DFT results

| crystal | theory | CBO (Ga0.75In0.25As − GaAs) [eV] | VBO (GaAs − Ga0.75In0.25As) [eV] | calculated E_g(GaAs) [eV] | calculated E_g(Ga0.75In0.25As) [eV] |
|---|---|---|---|---|---|
| GaAs–Ga0.75In0.25As heterointerface on GaAs(001) | HSE06 with spin–orbit coupling | -0.244 | -0.110 | 1.30 | 0.950 |